Within r2SCAN+rVV10, a sheet of Ga₂TeSe in Pnma, orthorhombic (2 layers) is found to have an IP of 5.43 eV.